Compound & Symmetry & Case & Functional & Result \\
\hline
Bi2Mg9Te6 & C2 & (20-1) surface & r²SCAN+rVV10 & surface energy γ 0.41 J/m² \\
BaMnCrO6 & Pmc21 & - & r²SCAN+U & volume per atom 14.1 Å3/atom \\